Computed values

At the r²SCAN level, the Cl dopant at the O site of amorphous In-Zn-O with cation ratio In:Zn = 5:1 (at the oxygen site whose three bonds to indium measured 2.04, 2.11 and 2.15 Å before defect formation) (remark: a learned potential made the glass; not checked against measurements; one site in one model; in a larger cell the conduction band may take its electrons; includes a lasting rearrangement of the glass) shows a (+/-) charge transition level below the CBM of -1.77 eV.